Computed values

According to RPBE on r²SCAN geometries, an aluminum atom occupying a boron lattice site in TaB2 (P6/mmm, no. 191) (remark: not checked against measurements) has a solution energy (against bulk Al and bulk B) of 3.94 eV. According to PBE0-D3(BJ) on r²SCAN+rVV10 geometries, one N2 molecule in organosilicate glass (SiCOH) with 25% of its bridges as Si-CH2-Si (Si32C16O48H32 model) (energetically preferred site in one glass model, centered 2.76 Å from the nearest atom of the unperturbed network, closest approach N–H at 2.59 Å) (remark: not checked against measurements; the glass is a bond-switching model) has a solution energy (from the free gas, negative if bound) of -0.30 eV. At the r²SCAN+rVV10 on rescaled r²SCAN geometries level, P bound to the Ni vacancy in NiAl (Pm-3m, no. 221) (P with 8 Al and 6 Ni neighbors, incl. vacancy formation, μ_P from PH3 with H2 released, μ_Ni from pure Ni) (remark: not checked against measurements) shows a solution energy (without zero-point energy) of 2.07 eV and a solution energy (with zero-point energy from r2SCAN) of 1.87 eV. According to PBEsol on rescaled r²SCAN geometries, B bound to the Al vacancy in CuAl2 (I4/mcm, no. 140) (relative to the vacancy-free host, B adjacent to 4 Al and 4 Cu, B2H6 as B source and H2 as by-product, pure Al as reservoir for the removed Al) (remark: not checked against measurements) has a solution energy (without zero-point energy) of 2.12 eV and a solution energy (with zero-point energy from r2SCAN) of 1.76 eV. At the DD-PBE0 on r²SCAN geometries level, an extra Mo atom in amorphous SiOₓ with x = 1.5 (charge q = +2, E_F − E_VBM = E_g/2, mean of the per-cell minimum-energy sites) (remark: not checked against measurements; the glass is a bond-switching model; the glass settled further in some cells; this method may prefer other sites) shows a solution energy (against a free Mo atom) of 0.88 eV. At the r²SCAN on r²SCAN+rVV10 geometries level, one HF molecule in amorphous hydrogenated silicon with 10 at.% hydrogen content (simulated as H12Si108) (most stable location in one simulation box, center-to-nearest-atom distance in undisturbed glass: 2.22 Å, shortest H···H contact: 1.47 Å) (remark: not checked against measurements; a learned potential made the glass; for the intact gas, which may also react with the glass) shows a solution energy (from the free gas, negative if bound) of -0.18 eV. At the optB86b-vdW on r²SCAN geometries level, a palladium atom occupying a silicon lattice site in TiSi2 (Fddd, no. 70) (element-rich limits at μ_i = μ_i(pure element) or where a vacancy formation energy reaches zero, other compounds neglected) (remark: not checked against measurements) shows a solution energy (Ti-rich, Pd from bulk Pd) of 0.26 eV and a solution energy (Si-rich, Pd from bulk Pd) of 1.08 eV. According to RPBE on r²SCAN geometries, a manganese atom occupying a nitrogen lattice site in TiN (Fm-3m, no. 225) (remark: not checked against measurements) has a solution energy (against bulk Mn and N2) of 6.78 eV.